Computed values

Q: What does one-shot HSE06 on r²SCAN+rVV10 orbitals and geometries give for an isolated slab with 2 metal-atom layers built from bulk P21/c ZrO2 in the (111) orientation (with 4 × (O replaced by 2 F) on each face per 49 Å² cell) (remark: not checked against measurements)?
A: The surface energy per unit area (mean of both faces, relative to the crystal and free HF and H2O at 0 K) is -0.74 J m-2, the formation energy relative to bulk monoclinic P21/c and gas-phase HF and H2O at 0 K is -567.6 meV per cation, the total-energy change per oxygen atom of the bare film replaced by 2 F, with uptake of HF and release of H2O (exothermic if negative) is -1.509 eV and the change in ionization potential relative to the bare film (from the bulk VBM, averaged over both surfaces) is 2.82 eV.